DFT results

amorphous In-Ga oxide (In:Ga = 1:5), Ga atom (bonded to 4 O; 2.24 Å from the defect) at an O vacancy (charge +2; the missing O was bonded to 3 Ga; nearest metals Ga at 1.4 Å, Ga at 2.2 Å, Ga at 2.4 Å, Ga at 3.4 Å and Ga at 3.5 Å) by r2SCAN (remark: such values missed their lab check; a learned potential made the glass; the structure isn't a minimum in HSE06; includes a lasting rearrangement of the glass) -> C_Q (e²qQ/h) of ⁷¹Ga 21.6 MHz, asymmetry η_Q of the quadrupole coupling tensor 0.21